formula & symmetry & case & theory & remark & result \\
\hline
MgZnSe$_2$ & Pmn2$_1$, No. 31 & temp. 600 K & r2SCAN+rVV10 & - & third-order force as a percentage of the second-order force for classical thermal displacements 30; four-phonon share of heat-carrying phonon scattering in per cent 25; coherences' conductivity κ$_C$ as a percentage of total lattice thermal conductivity 3 \\
Rb2CaMnF6 & Fm-3m & - & r2SCAN+U & - & mean phonon frequency ⟨ω⟩ for Rb atoms 75 cm^-1; mean phonon frequency ⟨ω⟩ for Ca atoms 260 cm^-1; mean phonon frequency ⟨ω⟩ for Mn atoms 214 cm^-1; mean phonon frequency ⟨ω⟩ for F atoms 220 cm^-1 \\
Sn$_7$GeO$_{16}$ & Immm, No. 71 & p-type conduction & HSE06 + spin-orbit coupling & - & Seebeck coefficient (1e+18 cm⁻³ doping, 600 K) 638 μV/K; Seebeck coefficient (1e+19 cm⁻³ doping, 600 K) 440 μV/K; Seebeck coefficient (1e+20 cm⁻³ doping, 600 K) 247 μV/K; Seebeck coefficient (1e+21 cm⁻³ doping, 600 K) 82 μV/K \\
fluorite CaF$_2$ & - & F 1s, reference: LiF, in space group 225 & DFT (r2SCAN) & - & core-level ΔE$_b$ -0.40 eV; initial-state shift 0.11 eV; final-state contribution to the core-level shift -0.52 eV \\
Tl$_2$MoCl$_6$ & I4/mmm, No. 139 & - & r2SCAN+U+rVV10 & has imaginary modes & wavenumber of the most imaginary phonon mode -28 cm^-1; largest phonon frequency in the Brillouin zone 363 cm^-1; maximum longitudinal phonon frequency at the Gamma point 360 cm^-1 \\
YNi$_{12}$B$_6$ & R-3m, No. 166 & - & DFT (r2SCAN) & - & transition temperature T$_c$ calculated with μ* set to 0.10 0.00 K; transition temperature T$_c$ calculated with μ* set to 0.16 0.00 K \\
Sr$_2$ZnAs$_2$ & Ibam, No. 72 & - & r2SCAN+rVV10 & - & largest phonon frequency in the Brillouin zone 224 cm^-1; maximum longitudinal phonon frequency at the Gamma point 219 cm^-1; mean phonon frequency 127 cm^-1; Debye temperature from the mean lattice vibrational frequency 244 K; largest phonon band gap 0 cm^-1; ZPVE 23.7 meV atom⁻¹ \\
Sr$_2$MgBi$_2$ & Cmc2$_1$, No. 36 & temp. 600 K & r2SCAN+rVV10 & - & median phonon mean free path for heat conduction 13 nm; median v$_g$ (heat carriers) 1.5 km/s; median relaxation time of heat-carrying phonons 7.5 ps \\
BaZnOTe & P6$_3$mc, No. 186 & - & r2SCAN and r2SCAN+rVV10 & signs depend on the cell's orientation & purely electronic Pockels coefficient r33 -2.38 pm/V; purely electronic Pockels coefficient r13 0.17 pm/V; purely electronic Pockels coefficient r51 0.24 pm/V \\
BaCu$_2$Ge$_3$O$_9$·H$_2$O & Cmcm, No. 63 & - & r2SCAN and HSE06 & - & ion-clamped dielectric constant 3.34; ε$_{ionic}$ 6.87; refractive index 1.83; linear birefringence 0.063; reflectivity below the band gap 0.086; electronic contribution to the polarizability 22.0 Å³ per formula unit \\
BaAg$_2$SiSeS$_3$ & P1, No. 1 & electrons in the conduction band & HSE06 + spin-orbit coupling & - & maximum S²σ/τ at room temperature 2.5 ×10¹⁰ W/(m K² s); maximum S²σ/τ at 600 K 8.4 ×10¹⁰ W/(m K² s); maximum S²σ/τ at 900 K 16 ×10¹⁰ W/(m K² s) \\
Na$_3$SbO$_3$ & I-43m, No. 217 & - & DFT (r2SCAN) & - & mean force-constant self-term for Na 61 N/m; mean force-constant self-term for Sb 383 N/m; mean force-constant self-term for O 161 N/m \\
CdAl$_4$Sb$_4$S & R3m, No. 160 & - & r2SCAN+rVV10 & - & V/N 28.4 Å^3/atom \\
ThTa$_2$O$_7$ & C2/m, No. 12 & - & DFT (r2SCAN) & - & per cent change in a-axis length for a unit-cell volume change of 1 per cent 0.52; Δb/b (%) per 1% ΔV/V 0.21; percent change in lattice parameter c per 1% change in volume 0.25 \\
CuAgAu2 & P4/mmm & - & DFT (r2SCAN) & - & transition temperature T$_c$ calculated with μ* set to 0.10 0.00 K; transition temperature T$_c$ calculated with μ* set to 0.16 0.00 K \\
BaCrS2 & P4/nmm & at 300 K & DFT (r2SCAN) & - & κ$_L$ ∥ a (within one 100 nm grain) 3.0 W/m-K; b-axis lattice thermal conductivity of a single 100 nm grain 3.0 W/m-K; lattice thermal conductivity κ$_L$ of an individual 100 nm crystallite along the c axis 1.5 W/m-K \\